PBEsol ΔSCF on r²SCAN+rVV10 geometries gives a surface Hf atom (bonded to 6 O, and to O of the adsorbate; 3.3 Å below the adsorbate-free surface's top heavy atom) beside intact adsorbed tBuOH on amorphous HfO2 with 6.7 OH per nm² (coverage 0.84 per nm²) (remark: its lab check passed, but had no case like this; one small patch, and a learned potential made the glass; less sure for a transition metal in a compound) a Hf 4f7/2 BE shift from the substrate signal of 0.27 eV.